Task: estimate the r²SCAN result for In3Ga5 (P4/mmm).
Answer: interband ε2 (3 eV) 4.7 and interband ε2 (5 eV) 0.85

Task: estimate the r²SCAN result for Ga₂AgPt₂ (P4/mbm, No. 127).
Answer: interband ε2 (0.5 eV) 28, interband ε2 (0.75 eV) 25, interband ε2 (1 eV) 22, interband ε2 (1.25 eV) 24, interband ε2 (1.5 eV) 22 and interband ε2 (2 eV) 18

Q: What does r²SCAN give for Nb2Ru4Zn3 (P-3m1)?
A: The interband ε2 (0.5 eV) is 25, the interband ε2 (0.75 eV) is 27, the interband ε2 (1 eV) is 38, the interband ε2 (1.25 eV) is 34, the interband ε2 (1.5 eV) is 29 and the interband ε2 (2 eV) is 39.

Task: estimate the r²SCAN result for Ir₄Ba₃Ge₁₆ (I4/mmm, No. 139).
Answer: interband ε2 (0.5 eV) 73, interband ε2 (0.75 eV) 50, interband ε2 (1 eV) 33, interband ε2 (1.25 eV) 26, interband ε2 (1.5 eV) 18 and interband ε2 (2 eV) 18

Task: estimate the r²SCAN result for Mn₅Mo (F4̄3m, No. 216).
Answer: interband ε2 (3 eV) 22 and interband ε2 (5 eV) 11

Task: estimate the r²SCAN result for IrNiMg₂Ge₂ (Ibam, No. 72).
Answer: interband ε2 (3 eV) 8.2 and interband ε2 (5 eV) 8.5

Q: What does r²SCAN give for BaPt2Si2 (C2/c)?
A: The interband ε2 (3 eV) is 9.9 and the interband ε2 (5 eV) is 6.4.

Q: What does r²SCAN give for Y4Rh2Ga (R-3m)?
A: The interband ε2 (0.5 eV) is 57, the interband ε2 (0.75 eV) is 41, the interband ε2 (1 eV) is 35, the interband ε2 (1.25 eV) is 25, the interband ε2 (1.5 eV) is 19 and the interband ε2 (2 eV) is 11.

Q: What does r²SCAN give for ReSm₂C₂ (Pnma, No. 62)?
A: The interband ε2 (0.5 eV) is 29, the interband ε2 (0.75 eV) is 24, the interband ε2 (1 eV) is 19, the interband ε2 (1.25 eV) is 19, the interband ε2 (1.5 eV) is 19 and the interband ε2 (2 eV) is 14.

Task: estimate the r²SCAN result for GaTa₂C (R3m, No. 160).
Answer: interband ε2 (3 eV) 15 and interband ε2 (5 eV) 11

Q: What does r²SCAN give for SnPdRhLa (P3̄m1, No. 164)?
A: The interband ε2 (3 eV) is 8.7 and the interband ε2 (5 eV) is 7.9.

Task: estimate the r²SCAN result for Pt₂Pr₃ (R3̄, No. 148).
Answer: interband ε2 (0.5 eV) 94, interband ε2 (0.75 eV) 54, interband ε2 (1 eV) 40, interband ε2 (1.25 eV) 31, interband ε2 (1.5 eV) 25 and interband ε2 (2 eV) 17

Task: estimate the r²SCAN result for Cu₉MgSb₂ (R3̄m, No. 166).
Answer: interband ε2 (0.5 eV) 163, interband ε2 (0.75 eV) 88, interband ε2 (1 eV) 62, interband ε2 (1.25 eV) 41, interband ε2 (1.5 eV) 32 and interband ε2 (2 eV) 18

Task: estimate the r²SCAN result for Sn₃PdSr (I4mm, No. 107).
Answer: interband ε2 (0.5 eV) 53, interband ε2 (0.75 eV) 45, interband ε2 (1 eV) 28, interband ε2 (1.25 eV) 16, interband ε2 (1.5 eV) 16 and interband ε2 (2 eV) 23

Task: estimate the r²SCAN result for Al₂Sr₃ (Cmmm, No. 65).
Answer: interband ε2 (0.5 eV) 31, interband ε2 (0.75 eV) 32, interband ε2 (1 eV) 30, interband ε2 (1.25 eV) 20, interband ε2 (1.5 eV) 16 and interband ε2 (2 eV) 9.5

Task: estimate the r²SCAN result for Au₂LaBa (P2₁/m, No. 11).
Answer: interband ε2 (3 eV) 6.4 and interband ε2 (5 eV) 6.7